DFT results

CaSe2 [C2/c]; HSE06; mean distance between the calcium site and the 8 closest atoms: 3.069 Å
Ta2Ru [P-3m1]; r2SCAN; average DOS within approximately ±0.2 eV of the Fermi level: 0.353 states/eV per atom; Drude plasma energy ħω_p averaged over directions: 4.596 eV; in-plane Drude plasma frequency: 4.462 eV; Drude plasma energy ħω_p along the c axis: 4.853 eV; directionally averaged resistivity–mean free path product: 15.08 10⁻¹⁶ Ω m²; product of resistivity and electron mean free path in the ab plane: 16.28 10⁻¹⁶ Ω m²